First-principles data

| Crystal | Symmetry | Functional | Remark | Result |
|---|---|---|---|---|
| Hf2FeAl | P4/mmm | DFT-r2SCAN | - | EFG tensor eigenvalue Vzz for Hf 4.51 ×10²¹ V/m²; Hf-site field-gradient asymmetry parameter 0.00; absolute value of the nuclear quadrupole coupling constant of hafnium 368 MHz; highest-frequency Hf NQR line 78.8 MHz; EFG tensor eigenvalue Vzz for Fe 0.84 ×10²¹ V/m²; Fe-site field-gradient asymmetry parameter 0.00 |
| DyPdGa | Pnma | DFT-r2SCAN | - | real part of the dielectric function at 633 nm -6.3; imaginary part of the dielectric function at 633 nm 13 |
| C5H9N9O2S | P-1 | r2SCAN+rVV10 | - | ⟨q_Bader⟩(C) 0.49 e; ⟨q_Bader⟩(H) 0.27 e; ⟨q_Bader⟩(O) -1.04 e; ⟨q_Bader⟩(N) -0.44 e; ⟨q_Bader⟩(S) 1.22 e |
| Nd2MoTe3O12 | Pnma | DFT-HSE06 | 4f levels left out | calculated Eg 4.18 eV |